Computed values

In3GaAsSb3 (space group R3m) (+0.8% biaxial strain in the (10-10) plane) was studied in PBEsol, where its strain perpendicular to the (10-10) plane equals -0.651 %. Measurements on LiCuS (phase not stated) find an optical gap of 2.5 eV (assuming forbidden direct transition, sputtered film, optical transmission and reflection). LiCuS (space group Cmcm) was studied in PBEsol, where its theoretical VBM–CBM gap equals 0.96 eV.